First-principles data

Within PBE, a neutral S vacancy (VS) (next to 1 Mg and 3 Zn) in Mg$_2$Zn$_2$S$_3$Se [P3m1, no. 156] (32-atom simulation cell, with respect to the elemental phases) (remark: doubtful: it includes the strain energy of another functional's geometry) is found to have a formation enthalpy of 3.78 eV.

Hf$_6$CN$_5$ [P2/m, no. 10] was studied in PBEsol, where its lattice parameter along the a axis equals 5.532 angstrom, its b-axis length equals 3.190 angstrom, its unit-cell parameter c equals 7.802 angstrom and its ∠(a, c) of the conventional cell equals 90.02 °.